First-principles data

We ran r2SCAN+rVV10 on Na2CoS2 [P42/nmc] and found that its net spin moment is 0.0 μB per atom.
When CoFe3Se4 [P-42m] is calculated with r2SCAN meta-GGA, the net spin moment is 0.1 μB per atom.
We ran r2SCAN meta-GGA on double perovskite Sr2YSbO6 and found that its net spin moment is 0.0 μB per atom.
We ran r2SCAN+rVV10 on RbInSn2Br6 [Pmc21] and found that its net spin moment is 0.0 μB per atom.
When Cs3MnCl5 [I4/mcm] is calculated with r2SCAN+U+rVV10 (remark: the magnetic order is undecided), the net spin moment is 0.0 μB per atom.
When Li3Mn2BeP3 [Imm2] is calculated with r2SCAN+rVV10, the net spin moment is 0.0 μB per atom.
When Rb2CoO3 [C2/m] is calculated with r2SCAN+U, the net spin moment is 0.0 μB per atom.
We ran r2SCAN+U on Ca2VO4 [I41/amd] (remark: the magnetic order is undecided) and found that its net spin moment is 0.1 μB per atom.
We ran r2SCAN+rVV10 on Cu3Mn2O6 [C2/m] and found that its net spin moment is 0.5 μB per atom.
We ran r2SCAN+rVV10 on RbF (rubidium fluoride) [Amm2] and found that its net spin moment is 0.0 μB per atom.
When BaAgTeF [P4/nmm] is calculated with HSE06 hybrid DFT, the net spin moment is 0.0 μB per atom.
We ran r2SCAN meta-GGA on MnSbO2Cl [P21/c] and found that its net spin moment is 0.0 μB per atom.